Calculated properties

Q: What does DFT (r2SCAN) give for tetragonal Sc2Ni3IrGe4 (space group P-4m2)?
A: The permittivity at 633 nm (ε1) is 2.2 and the permittivity at 633 nm (ε2) is 20.

Q: What does DFT (r2SCAN) give for tetragonal TaAuAl (space group P4/nmm)?
A: The permittivity at 633 nm (ε1) is 2.3 and the permittivity at 633 nm (ε2) is 24.

Q: What does DFT (r2SCAN) give for rhombohedral La2RhIr3 (space group R-3m)?
A: The permittivity at 633 nm (ε1) is -13 and the permittivity at 633 nm (ε2) is 27.

Task: estimate the DFT (r2SCAN) result for tetragonal ScZr2Sn2 (space group P4/mbm).
Answer: permittivity at 633 nm (ε1) 4.0 and permittivity at 633 nm (ε2) 17

Task: estimate the DFT (r2SCAN) result for orthorhombic TaNbAuZn (space group Cmm2).
Answer: permittivity at 633 nm (ε1) -5.7 and permittivity at 633 nm (ε2) 23

Q: What does DFT (r2SCAN) give for tetragonal Sr2Pd3PtSn4 (space group P-4m2)?
A: The permittivity at 633 nm (ε1) is -10 and the permittivity at 633 nm (ε2) is 9.4.

Q: What does DFT (r2SCAN) give for orthorhombic CaCuSn2 (space group Immm)?
A: The permittivity at 633 nm (ε1) is -2.9 and the permittivity at 633 nm (ε2) is 19.

Q: What does DFT (r2SCAN) give for rhombohedral Cu3Rh3Se8 (space group R-3m)?
A: The permittivity at 633 nm (ε1) is 6.4 and the permittivity at 633 nm (ε2) is 13.

Q: What does DFT (r2SCAN) give for tetragonal La4CoIn3 (space group P4/mmm)?
A: The permittivity at 633 nm (ε1) is -0.77 and the permittivity at 633 nm (ε2) is 26.

Q: What does DFT (r2SCAN) give for tetragonal NiPtZnAl (space group P4mm)?
A: The permittivity at 633 nm (ε1) is -4.8 and the permittivity at 633 nm (ε2) is 11.

Task: estimate the r2SCAN+rVV10 result for La4YSb5 (space group I4/m).
Answer: permittivity at 633 nm (ε1) 9.3 and permittivity at 633 nm (ε2) 9.5

Task: estimate the DFT (r2SCAN) result for monoclinic Ca3La2Rh2 (space group C2/m).
Answer: permittivity at 633 nm (ε1) -0.29 and permittivity at 633 nm (ε2) 16